At the a mean-field microkinetic model on rev-vdW-DF2 (worse than guessing on published processes) level, ruthenium thermal ALD on Ru(0001), metal precursor Ru(CH2CHCHCH2)(CO)3, co-reactant 1,3-C6H8 (1,3-cyclohexadiene) (doses: 10 Pa for 2 s then 100 Pa for 10 s, with 5 s purges, chd: 1,3-cyclohexadiene) (remark: this model missed its lab check; the precursor already loosens a ligand as it lands; the model has no sink for the precursor's carbon, so any that stays limits growth; no growth of Ru, with solid C favoured; that may be false, as this functional puts deposition too far uphill) shows a net per-cycle Ru growth at 100 °C of 0.00 atoms/nm², a net per-cycle Ru growth at 200 °C of 0.00 atoms/nm², a net per-cycle Ru growth at 300 °C of 0.00 atoms/nm² and a net per-cycle Ru growth at 400 °C of 0.00 atoms/nm².